Computed values

With r²SCAN+rVV10, we obtain for a (001)-oriented tetragonal PbZr0.5Ti0.5O3 film (P4mm) sandwiched between shorted oxygen-terminated RuO2(101) electrodes (11 cation planes thick, ending in PbO, ordered alloy, rutile RuO2 strained to fit the film, single domain, planes counted from the interface that the polarization points away from) (remark: not checked against measurements; the electrode is strained by up to 5.5%; an interface reacted) an avg. cation Bader charge, cation plane no. 1 of 1.47 e, an avg. cation Bader charge, cation plane no. 2 of 2.43 e, an avg. cation Bader charge, cation plane no. 3 of 1.41 e, an avg. cation Bader charge, cation plane no. 4 of 2.46 e, an avg. cation Bader charge, cation plane no. 5 of 1.40 e and an avg. cation Bader charge, cation plane no. 6 of 2.46 e.
Calculations on a shorted metal-ferroelectric-metal structure of Pca2_1 Hf0.5Zr0.5O2(001) with Mo(110) as top and bottom electrodes (8 cation planes thick, ordered alloy, bcc Mo strained to fit the film, abrupt single-domain model, polarization counted from cubic fluorite, with Ti in place of all the outermost cations at its top interface, polarized away from the top interface, planes counted from the interface that the polarization points away from) with r²SCAN+rVV10 (remark: not checked against measurements) yield an avg. cation Bader charge, cation plane no. 1 of 2.09 e, an avg. cation Bader charge, cation plane no. 2 of 2.66 e, an avg. cation Bader charge, cation plane no. 3 of 2.67 e, an avg. cation Bader charge, cation plane no. 4 of 2.67 e, an avg. cation Bader charge, cation plane no. 5 of 2.67 e and an avg. cation Bader charge, cation plane no. 6 of 2.67 e.
Calculations on the short-circuited NbN(111)/wz-Ga0.67Sc0.33N(0001)/NbN(111) heterostructure with each electrode terminated by its Nb plane (8 cation planes thick, ordered alloy with zigzag chains of the rarer cation, rock-salt NbN strained to fit the film, abrupt single-domain model, planes counted from the interface that the polarization points away from) with r²SCAN+rVV10 (remark: not checked against measurements; the electrode is strained by up to 6.2%) yield an avg. cation Bader charge, cation plane no. 1 of 1.66 e, an avg. cation Bader charge, cation plane no. 2 of 1.70 e, an avg. cation Bader charge, cation plane no. 3 of 1.70 e, an avg. cation Bader charge, cation plane no. 4 of 1.70 e, an avg. cation Bader charge, cation plane no. 5 of 1.70 e and an avg. cation Bader charge, cation plane no. 6 of 1.70 e.
Calculations on a ferroelectric o-phase (Pca21) Hf0.5Zr0.5O2 (001) layer between two grounded Ti-terminated TiN (111) contacts (4 cation planes thick, ordered alloy, rock-salt TiN strained to fit the film, abrupt single-domain model, polarization counted from cubic fluorite, polarity named as it started, planes counted from the interface that the polarization points away from) with r²SCAN+rVV10 (remark: not checked against measurements; the film didn't stay uniform, so its phase and any polarization are only the starting ones) yield an avg. cation Bader charge, cation plane no. 1 of 2.17 e, an avg. cation Bader charge, cation plane no. 2 of 2.64 e, an avg. cation Bader charge, cation plane no. 3 of 2.55 e and an avg. cation Bader charge, cation plane no. 4 of 2.00 e.
With r²SCAN+rVV10, we obtain for a Pca2_1 Hf0.5Zr0.5O2(001) ferroelectric capacitor with W(001) electrodes under short-circuit boundary conditions (8 cation planes thick, ordered alloy, bcc W strained to fit the film, abrupt single-domain model, polarization counted from cubic fluorite, planes counted from the interface that the polarization points away from) (remark: not checked against measurements; the electrode is strained by up to 5.2%) an avg. cation Bader charge, cation plane no. 1 of 2.48 e, an avg. cation Bader charge, cation plane no. 2 of 2.67 e, an avg. cation Bader charge, cation plane no. 3 of 2.67 e, an avg. cation Bader charge, cation plane no. 4 of 2.67 e, an avg. cation Bader charge, cation plane no. 5 of 2.67 e and an avg. cation Bader charge, cation plane no. 6 of 2.67 e.
Calculations on a shorted metal-ferroelectric-metal structure of Pca2_1 Hf0.5Zr0.5O2(111) with Ru(0001) as top and bottom electrodes (6 cation planes thick, ordered alloy, hcp Ru strained to fit the film, abrupt single-domain model, polarization counted from cubic fluorite, polarized from bottom to top, with one added H atom in the bottom electrode, one per 45 Å², neutral cell, planes counted from the interface that the polarization points away from) with r²SCAN+rVV10 (remark: not checked against measurements) yield an avg. cation Bader charge, cation plane no. 1 of 2.57 e, an avg. cation Bader charge, cation plane no. 2 of 2.67 e, an avg. cation Bader charge, cation plane no. 3 of 2.67 e, an avg. cation Bader charge, cation plane no. 4 of 2.67 e, an avg. cation Bader charge, cation plane no. 5 of 2.67 e and an avg. cation Bader charge, cation plane no. 6 of 2.52 e.
Calculations on a wurtzite Al0.67Sc0.33N(0001) film sandwiched between two Ta(110) electrodes under short-circuit boundary conditions (8 cation planes thick, ordered alloy with zigzag chains of the rarer cation, bcc Ta strained to fit the film, single domain, planes counted from the interface that the polarization points away from) with r²SCAN+rVV10 (remark: not checked against measurements; the electrode is strained by up to 5.2%; an interface reacted) yield an avg. cation Bader charge, cation plane no. 1 of 1.85 e, an avg. cation Bader charge, cation plane no. 2 of 2.22 e, an avg. cation Bader charge, cation plane no. 3 of 2.23 e, an avg. cation Bader charge, cation plane no. 4 of 2.22 e, an avg. cation Bader charge, cation plane no. 5 of 2.22 e and an avg. cation Bader charge, cation plane no. 6 of 2.22 e.
Calculations on a ferroelectric o-phase (Pca21) Hf0.5Zr0.5O2 (111) layer between two grounded Mo-terminated MoN (0001) contacts (6 cation planes thick, ordered alloy, NiAs-type MoN strained to fit the film, abrupt single-domain model, polarization counted from cubic fluorite, planes counted from the interface that the polarization points away from) with r²SCAN+rVV10 (remark: not checked against measurements; the electrode is strained by up to 5.4%) yield an avg. cation Bader charge, cation plane no. 1 of 2.50 e, an avg. cation Bader charge, cation plane no. 2 of 2.67 e, an avg. cation Bader charge, cation plane no. 3 of 2.67 e, an avg. cation Bader charge, cation plane no. 4 of 2.67 e, an avg. cation Bader charge, cation plane no. 5 of 2.67 e and an avg. cation Bader charge, cation plane no. 6 of 2.39 e.
With r²SCAN+rVV10, we obtain for a shorted KNbO3-based FeCAP (P4mm phase, (001) orientation) with V(001) electrodes (17 cation planes thick, ending in NbO2, bcc V strained to fit the film, abrupt single-domain model, planes counted from the interface that the polarization points away from) (remark: not checked against measurements; the electrode is strained by up to 5.8%) an avg. cation Bader charge, cation plane no. 1 of 2.31 e, an avg. cation Bader charge, cation plane no. 2 of 0.83 e, an avg. cation Bader charge, cation plane no. 3 of 2.85 e, an avg. cation Bader charge, cation plane no. 4 of 0.83 e, an avg. cation Bader charge, cation plane no. 5 of 2.86 e and an avg. cation Bader charge, cation plane no. 6 of 0.83 e.
Calculations on a shorted PbTiO3-based FeCAP (P4mm phase, (001) orientation) with Pt(001) electrodes (17 cation planes thick, ending in PbO, fcc Pt strained to fit the film, abrupt single-domain model, with La in place of all the outermost cations at its top interface, polarized away from the top interface, planes counted from the interface that the polarization points away from) with r²SCAN+rVV10 (remark: not checked against measurements) yield an avg. cation Bader charge, cation plane no. 1 of 2.08 e, an avg. cation Bader charge, cation plane no. 2 of 2.30 e, an avg. cation Bader charge, cation plane no. 3 of 1.42 e, an avg. cation Bader charge, cation plane no. 4 of 2.30 e, an avg. cation Bader charge, cation plane no. 5 of 1.43 e and an avg. cation Bader charge, cation plane no. 6 of 2.29 e.
Calculations on the short-circuited TiN(111)/wz-Al0.67Sc0.33N(0001)/TiN(111) heterostructure with each electrode terminated by its Ti plane (8 cation planes thick, ordered alloy with zigzag chains of the rarer cation, rock-salt TiN strained to fit the film, single domain, with 1/3 N added for each outermost cation at its top interface, polarized away from the top interface, planes counted from the interface that the polarization points away from) with r²SCAN+rVV10 (remark: not checked against measurements; the electrode is strained by up to 5.6%; an interface reacted) yield an avg. cation Bader charge, cation plane no. 1 of 2.14 e, an avg. cation Bader charge, cation plane no. 2 of 2.21 e, an avg. cation Bader charge, cation plane no. 3 of 2.23 e, an avg. cation Bader charge, cation plane no. 4 of 2.23 e, an avg. cation Bader charge, cation plane no. 5 of 2.22 e and an avg. cation Bader charge, cation plane no. 6 of 2.22 e.
Calculations on a wurtzite Al0.67Sc0.33N(0001) film sandwiched between two Mo(110) electrodes under short-circuit boundary conditions (8 cation planes thick, ordered alloy with zigzag chains of the rarer cation, bcc Mo strained to fit the film, abrupt single-domain model, with 2/3 N added for each outermost cation at its top interface, polarized toward the top interface, planes counted from the interface that the polarization points away from) with r²SCAN+rVV10 (remark: not checked against measurements) yield an avg. cation Bader charge, cation plane no. 1 of 2.18 e, an avg. cation Bader charge, cation plane no. 2 of 2.23 e, an avg. cation Bader charge, cation plane no. 3 of 2.23 e, an avg. cation Bader charge, cation plane no. 4 of 2.23 e, an avg. cation Bader charge, cation plane no. 5 of 2.23 e and an avg. cation Bader charge, cation plane no. 6 of 2.22 e.
With r²SCAN+rVV10, we obtain for a Pca2_1 ZrO2(111) ferroelectric capacitor with Mo(111) electrodes under short-circuit boundary conditions (6 cation planes thick, bcc Mo strained to fit the film, abrupt single-domain model, polarization counted from cubic fluorite, planes counted from the interface that the polarization points away from) (remark: not checked against measurements; the electrode is strained by up to 6.8%) an avg. cation Bader charge, cation plane no. 1 of 2.53 e, an avg. cation Bader charge, cation plane no. 2 of 2.68 e, an avg. cation Bader charge, cation plane no. 3 of 2.68 e, an avg. cation Bader charge, cation plane no. 4 of 2.68 e, an avg. cation Bader charge, cation plane no. 5 of 2.68 e and an avg. cation Bader charge, cation plane no. 6 of 2.46 e.
With r²SCAN+rVV10, we obtain for a shorted BaTiO3-based FeCAP (P4mm phase, (001) orientation) with Au(001) electrodes (17 cation planes thick, ending in BaO, fcc Au strained to fit the film, abrupt single-domain model, planes counted from the interface that the polarization points away from) (remark: not checked against measurements) an avg. cation Bader charge, cation plane no. 1 of 1.52 e, an avg. cation Bader charge, cation plane no. 2 of 2.30 e, an avg. cation Bader charge, cation plane no. 3 of 1.56 e, an avg. cation Bader charge, cation plane no. 4 of 2.30 e, an avg. cation Bader charge, cation plane no. 5 of 1.56 e and an avg. cation Bader charge, cation plane no. 6 of 2.30 e.
With r²SCAN+rVV10, we obtain for a shorted capacitor of tetragonal (P4mm) BaTiO3 (001) between Pd(001) electrodes (16 cation planes thick, ending in TiO2 below and BaO above, fcc Pd strained to fit the film, abrupt single-domain model, polarized toward the top interface, planes counted from the interface that the polarization points away from) (remark: not checked against measurements) an avg. cation Bader charge, cation plane no. 1 of 2.19 e, an avg. cation Bader charge, cation plane no. 2 of 1.57 e, an avg. cation Bader charge, cation plane no. 3 of 2.28 e, an avg. cation Bader charge, cation plane no. 4 of 1.56 e, an avg. cation Bader charge, cation plane no. 5 of 2.29 e and an avg. cation Bader charge, cation plane no. 6 of 1.56 e.
Calculations on a ferroelectric o-phase (Pca21) HfO2 (001) layer between two grounded W-terminated WN (0001) contacts (8 cation planes thick, NiAs-type WN strained to fit the film, abrupt single-domain model, polarization counted from cubic fluorite, planes counted from the interface that the polarization points away from) with r²SCAN+rVV10 (remark: not checked against measurements; the electrode is strained by up to 6.7%) yield an avg. cation Bader charge, cation plane no. 1 of 2.39 e, an avg. cation Bader charge, cation plane no. 2 of 2.65 e, an avg. cation Bader charge, cation plane no. 3 of 2.65 e, an avg. cation Bader charge, cation plane no. 4 of 2.65 e, an avg. cation Bader charge, cation plane no. 5 of 2.65 e and an avg. cation Bader charge, cation plane no. 6 of 2.65 e.
With r²SCAN+rVV10, we obtain for wurtzite AlN(0001) sandwiched between short-circuited Re(0001) electrodes (8 cation planes thick, hcp Re strained to fit the film, abrupt single-domain model, planes counted from the interface that the polarization points away from) (remark: not checked against measurements) an avg. cation Bader charge, cation plane no. 1 of 2.39 e, an avg. cation Bader charge, cation plane no. 2 of 2.40 e, an avg. cation Bader charge, cation plane no. 3 of 2.40 e, an avg. cation Bader charge, cation plane no. 4 of 2.40 e, an avg. cation Bader charge, cation plane no. 5 of 2.40 e and an avg. cation Bader charge, cation plane no. 6 of 2.40 e.
Calculations on a shorted capacitor of tetragonal (P4mm) BaTiO3 (001) between LaO-ended LaNiO3(001) electrodes (17 cation planes thick, ending in TiO2, cubic perovskite LaNiO3 strained to fit the film, abrupt single-domain model, planes counted from the interface that the polarization points away from) with r²SCAN+rVV10 (remark: not checked against measurements) yield an avg. cation Bader charge, cation plane no. 1 of 2.31 e, an avg. cation Bader charge, cation plane no. 2 of 1.56 e, an avg. cation Bader charge, cation plane no. 3 of 2.30 e, an avg. cation Bader charge, cation plane no. 4 of 1.56 e, an avg. cation Bader charge, cation plane no. 5 of 2.30 e and an avg. cation Bader charge, cation plane no. 6 of 1.56 e.
Calculations on a shorted capacitor of wurtzite AlN (0001) between O-ended IrO2(101) electrodes (8 cation planes thick, rutile IrO2 strained to fit the film, single domain, polarized from bottom to top, with one N moved from the film's outermost layer into the electrode at the top interface, one per 50 Å², neutral cell, planes counted from the interface that the polarization points away from) with r²SCAN+rVV10 (remark: not checked against measurements; an electrode reconstructed; the vacancy moved or changed its form; the defect is spread over several sites) yield an avg. cation Bader charge, cation plane no. 1 of 2.42 e, an avg. cation Bader charge, cation plane no. 2 of 2.40 e, an avg. cation Bader charge, cation plane no. 3 of 2.40 e, an avg. cation Bader charge, cation plane no. 4 of 2.40 e, an avg. cation Bader charge, cation plane no. 5 of 2.40 e and an avg. cation Bader charge, cation plane no. 6 of 2.40 e.
Calculations on a shorted capacitor of polar (Pca21) ZrO2 (001) between RuAl(110) electrodes (8 cation planes thick, CsCl-type RuAl strained to fit the film, abrupt single-domain model, polarization counted from cubic fluorite, planes counted from the interface that the polarization points away from) with r²SCAN+rVV10 (remark: not checked against measurements) yield an avg. cation Bader charge, cation plane no. 1 of 2.51 e, an avg. cation Bader charge, cation plane no. 2 of 2.68 e, an avg. cation Bader charge, cation plane no. 3 of 2.68 e, an avg. cation Bader charge, cation plane no. 4 of 2.68 e, an avg. cation Bader charge, cation plane no. 5 of 2.68 e and an avg. cation Bader charge, cation plane no. 6 of 2.68 e.
Calculations on a short-circuited NiSi2(111)/ZrO2(111)/NiSi2(111) capacitor with a ferroelectric Pca2_1 film and Si-terminated electrodes (6 cation planes thick, fluorite-type NiSi2 strained to fit the film, abrupt single-domain model, polarization counted from cubic fluorite, planes counted from the interface that the polarization points away from) with r²SCAN+rVV10 (remark: not checked against measurements; the electrode is strained by up to 5.6%) yield an avg. cation Bader charge, cation plane no. 1 of 2.60 e, an avg. cation Bader charge, cation plane no. 2 of 2.68 e, an avg. cation Bader charge, cation plane no. 3 of 2.68 e, an avg. cation Bader charge, cation plane no. 4 of 2.68 e, an avg. cation Bader charge, cation plane no. 5 of 2.68 e and an avg. cation Bader charge, cation plane no. 6 of 2.51 e.
With r²SCAN+rVV10, we obtain for a tetragonal P4mm BaTiO3(001) slab between two TiC(001) contacts held at the same potential (17 cation planes thick, ending in TiO2, rock-salt TiC strained to fit the film, abrupt single-domain model, planes counted from the interface that the polarization points away from) (remark: not checked against measurements; the electrode is strained by up to 8.2%) an avg. cation Bader charge, cation plane no. 1 of 2.20 e, an avg. cation Bader charge, cation plane no. 2 of 1.57 e, an avg. cation Bader charge, cation plane no. 3 of 2.30 e, an avg. cation Bader charge, cation plane no. 4 of 1.56 e, an avg. cation Bader charge, cation plane no. 5 of 2.30 e and an avg. cation Bader charge, cation plane no. 6 of 1.56 e.
With r²SCAN+rVV10, we obtain for a shorted metal-ferroelectric-metal structure of Pca2_1 Hf0.5Zr0.5O2(001) with Zr(0001) as top and bottom electrodes (8 cation planes thick, ordered alloy, hcp Zr strained to fit the film, abrupt single-domain model, polarization counted from cubic fluorite, planes counted from the interface that the polarization points away from) (remark: not checked against measurements; the electrode is strained by up to 6.6%; an electrode reconstructed) an avg. cation Bader charge, cation plane no. 1 of 2.23 e, an avg. cation Bader charge, cation plane no. 2 of 2.66 e, an avg. cation Bader charge, cation plane no. 3 of 2.67 e, an avg. cation Bader charge, cation plane no. 4 of 2.67 e, an avg. cation Bader charge, cation plane no. 5 of 2.67 e and an avg. cation Bader charge, cation plane no. 6 of 2.67 e.
Calculations on the short-circuited VN(111)/wz-Al0.67Sc0.33N(0001)/VN(111) heterostructure with each electrode terminated by its V plane (8 cation planes thick, ordered alloy with zigzag chains of the rarer cation, rock-salt VN strained to fit the film, abrupt single-domain model, planes counted from the interface that the polarization points away from) with r²SCAN+rVV10 (remark: not checked against measurements; an electrode reconstructed) yield an avg. cation Bader charge, cation plane no. 1 of 2.16 e, an avg. cation Bader charge, cation plane no. 2 of 2.23 e, an avg. cation Bader charge, cation plane no. 3 of 2.23 e, an avg. cation Bader charge, cation plane no. 4 of 2.23 e, an avg. cation Bader charge, cation plane no. 5 of 2.23 e and an avg. cation Bader charge, cation plane no. 6 of 2.23 e.